reaction RuO(PhEt)* → RuO* + PhEt* on Ru(0001), PhEt: ethylbenzene; optB88-vdW//rev-vdW-DF2 (remark: this method puts whole depositions too far uphill); surface reaction energy ΔE, each adsorbate in its own cell -0.25 eV
the reaction MoH(CO)* → Mo(CO)* + H* on Mo(110); r2SCAN+rVV10//rev-vdW-DF2 (remark: this method puts whole depositions too far uphill); surface reaction energy ΔE, each adsorbate in its own cell 0.21 eV